DFT results

* AuTe₂I (space group Pmma), crystal structure from r²SCAN, cell edges b, c, a in order of increasing length: DFT-r2SCAN (remark: without dispersion, so weakly bound layers or chains may lie too far apart; its Fermi surface is small, so slight doping could change this greatly) ρ₀λ product along a (constant mean free path approximation) 547 ×10⁻¹⁶ Ω m², ρ₀λ product along b (constant mean free path approximation) 141 ×10⁻¹⁶ Ω m², (ρ₀λ)_c, constant mean free path 262 ×10⁻¹⁶ Ω m², constant-mean-free-path ρλ (harmonic mean over the three principal axes) 236 ×10⁻¹⁶ Ω m²
* K₃Au₅In (space group Imma), geometry optimized at the r²SCAN level, axis convention a < c < b: LAK ρ₀λ product along a (constant mean free path approximation) 27.1 ×10⁻¹⁶ Ω m², ρ₀λ product along b (constant mean free path approximation) 47.0 ×10⁻¹⁶ Ω m², (ρ₀λ)_c, constant mean free path 54.8 ×10⁻¹⁶ Ω m², constant-mean-free-path ρλ (harmonic mean over the three principal axes) 39.3 ×10⁻¹⁶ Ω m²
* β1-Mg₃In, r2SCAN-relaxed structure: DFT-PBEsol ρ₀λ product along a (constant mean free path approximation) 12.4 ×10⁻¹⁶ Ω m², (ρ₀λ)_c, constant mean free path 11.9 ×10⁻¹⁶ Ω m², constant-mean-free-path ρλ (harmonic mean over the three principal axes) 12.2 ×10⁻¹⁶ Ω m²
* NbCoSi (space group Pnma), r2SCAN structure, axes b < a < c: DFT-PBEsol ρ₀λ product along a (constant mean free path approximation) 64.0 ×10⁻¹⁶ Ω m², ρ₀λ product along b (constant mean free path approximation) 36.7 ×10⁻¹⁶ Ω m², (ρ₀λ)_c, constant mean free path 46.8 ×10⁻¹⁶ Ω m², constant-mean-free-path ρλ (harmonic mean over the three principal axes) 46.7 ×10⁻¹⁶ Ω m²
* CaNi₁₂B₆ (space group R-3m), r2SCAN-relaxed structure: LAK ρ₀λ product along a (constant mean free path approximation) 14.4 ×10⁻¹⁶ Ω m², (ρ₀λ)_c, constant mean free path 13.6 ×10⁻¹⁶ Ω m², constant-mean-free-path ρλ (harmonic mean over the three principal axes) 14.1 ×10⁻¹⁶ Ω m²
* Li₂AgAl (space group F-43m), r2SCAN-relaxed structure: DFT-HSE06 resistivity–mean free path product, constant-λ approximation 8.86 ×10⁻¹⁶ Ω m²
* CaAl₂Ge₂ (space group P-3m1), r2SCAN-relaxed structure: DFT-HSE06 (remark: its Fermi surface is small, so slight doping could change this greatly) ρ₀λ product along a (constant mean free path approximation) 384 ×10⁻¹⁶ Ω m², (ρ₀λ)_c, constant mean free path 1040 ×10⁻¹⁶ Ω m², constant-mean-free-path ρλ (harmonic mean over the three principal axes) 486 ×10⁻¹⁶ Ω m²
* B33 ZrAl: TASK (remark: not checked against measurements) ρ₀λ product along a (constant mean free path approximation) 7.36 ×10⁻¹⁶ Ω m², ρ₀λ product along b (constant mean free path approximation) 22.3 ×10⁻¹⁶ Ω m², (ρ₀λ)_c, constant mean free path 21.3 ×10⁻¹⁶ Ω m², direction-averaged ρ₀λ product (constant mean free path approximation) 13.2 ×10⁻¹⁶ Ω m²
* Rh₈Zn₅B₄ (space group Cmmm), structure optimized with r2SCAN, axes chosen so that b > a > c: r2SCAN + spin-orbit coupling ρ₀λ product along a (constant mean free path approximation) 21.3 ×10⁻¹⁶ Ω m², ρ₀λ product along b (constant mean free path approximation) 34.4 ×10⁻¹⁶ Ω m², (ρ₀λ)_c, constant mean free path 12.2 ×10⁻¹⁶ Ω m², constant-mean-free-path ρλ (harmonic mean over the three principal axes) 19.0 ×10⁻¹⁶ Ω m²
* LiPdGa₂ (space group Fm-3m), r2SCAN-relaxed structure: DFT-PBEsol resistivity–mean free path product, constant-λ approximation 11.0 ×10⁻¹⁶ Ω m²
* Li (space group Fm-3m): DFT-r2SCAN (remark: not checked against measurements) resistivity–mean free path product, constant-λ approximation 9.62 ×10⁻¹⁶ Ω m²
* Y₂Ir₃Si₅ (space group Ibam), structure optimized with r2SCAN, axes chosen so that b > a > c: DFT-r2SCAN ρ₀λ product along a (constant mean free path approximation) 36.4 ×10⁻¹⁶ Ω m², ρ₀λ product along b (constant mean free path approximation) 31.5 ×10⁻¹⁶ Ω m², (ρ₀λ)_c, constant mean free path 23.4 ×10⁻¹⁶ Ω m², constant-mean-free-path ρλ (harmonic mean over the three principal axes) 29.4 ×10⁻¹⁶ Ω m²
* Mg₂Rh₅GeB₂ (space group P4/mbm), r2SCAN-relaxed structure: r2SCAN + spin-orbit coupling ρ₀λ product along a (constant mean free path approximation) 36.9 ×10⁻¹⁶ Ω m², (ρ₀λ)_c, constant mean free path 22.3 ×10⁻¹⁶ Ω m², constant-mean-free-path ρλ (harmonic mean over the three principal axes) 30.3 ×10⁻¹⁶ Ω m²
* V₃Zn₂N (space group P4₁32), r2SCAN-relaxed structure: DFT-HSE06 (remark: this method found a gap on its coarse mesh, which may be false) resistivity–mean free path product, constant-λ approximation 52.8 ×10⁻¹⁶ Ω m²
* BaCd₁₁ (space group I4₁/amd), r2SCAN-relaxed structure: DFT-r2SCAN ρ₀λ product along a (constant mean free path approximation) 28.1 ×10⁻¹⁶ Ω m², (ρ₀λ)_c, constant mean free path 34.6 ×10⁻¹⁶ Ω m², constant-mean-free-path ρλ (harmonic mean over the three principal axes) 30.0 ×10⁻¹⁶ Ω m²
* YPdZn (space group Pnma), r2SCAN-optimized geometry with lattice parameters b < a < c: DFT-HSE06 ρ₀λ product along a (constant mean free path approximation) 16.0 ×10⁻¹⁶ Ω m², ρ₀λ product along b (constant mean free path approximation) 10.2 ×10⁻¹⁶ Ω m², (ρ₀λ)_c, constant mean free path 38.7 ×10⁻¹⁶ Ω m², constant-mean-free-path ρλ (harmonic mean over the three principal axes) 16.1 ×10⁻¹⁶ Ω m²
* BaAg (space group Pnma), r2SCAN structure, axes b < c < a: LAK ρ₀λ product along a (constant mean free path approximation) 35.8 ×10⁻¹⁶ Ω m², ρ₀λ product along b (constant mean free path approximation) 26.2 ×10⁻¹⁶ Ω m², (ρ₀λ)_c, constant mean free path 32.5 ×10⁻¹⁶ Ω m², constant-mean-free-path ρλ (harmonic mean over the three principal axes) 31.0 ×10⁻¹⁶ Ω m²
* In₃S₄ (space group Fd-3m), r2SCAN-relaxed structure: DFT-PBEsol resistivity–mean free path product, constant-λ approximation 23.6 ×10⁻¹⁶ Ω m²
* 6H-CaAlSi, r2SCAN-relaxed structure: DFT-r2SCAN ρ₀λ product along a (constant mean free path approximation) 17.9 ×10⁻¹⁶ Ω m², (ρ₀λ)_c, constant mean free path 54.6 ×10⁻¹⁶ Ω m², constant-mean-free-path ρλ (harmonic mean over the three principal axes) 23.0 ×10⁻¹⁶ Ω m²
* CaNiGeH (space group P4/nmm), r2SCAN structure: r2SCAN + spin-orbit coupling ρ₀λ product along a (constant mean free path approximation) 10.7 ×10⁻¹⁶ Ω m², (ρ₀λ)_c, constant mean free path 164 ×10⁻¹⁶ Ω m², constant-mean-free-path ρλ (harmonic mean over the three principal axes) 15.6 ×10⁻¹⁶ Ω m²
* Cu: DFT-PBEsol (remark: not checked against measurements) resistivity–mean free path product, constant-λ approximation 6.52 ×10⁻¹⁶ Ω m²
* SrNi4Sn2 (space group I4/mcm), r2SCAN structure: DFT-r2SCAN ρ₀λ product along a (constant mean free path approximation) 19.0 ×10⁻¹⁶ Ω m², (ρ₀λ)_c, constant mean free path 10.4 ×10⁻¹⁶ Ω m², constant-mean-free-path ρλ (harmonic mean over the three principal axes) 14.9 ×10⁻¹⁶ Ω m²
* CaZnGe (space group P6₃/mmc), r2SCAN-relaxed structure: r2SCAN + spin-orbit coupling ρ₀λ product along a (constant mean free path approximation) 147 ×10⁻¹⁶ Ω m², (ρ₀λ)_c, constant mean free path 141 ×10⁻¹⁶ Ω m², constant-mean-free-path ρλ (harmonic mean over the three principal axes) 145 ×10⁻¹⁶ Ω m²
* Lu4Rh7Ge6 (space group Im-3m), r2SCAN structure: DFT-HSE06 resistivity–mean free path product, constant-λ approximation 24.6 ×10⁻¹⁶ Ω m²